DFT results

formula; space group; theory; surface energy per unit area [J m-2]
trigonal CaAg2Te2(10-13) surface; P-3m1; r2SCAN; 0.33